[DFT (r2SCAN)] Ta at the Ir Σ3 (111)[11̄0] symmetric tilt GB (fcc), Ir substitutional site, 2.2 Å off the boundary plane, 1 solute/0.77 nm² (remark: this method missed its lab check): energy change on moving the solute from a substitutional site in bulk Ir to the segregation site = -0.11 eV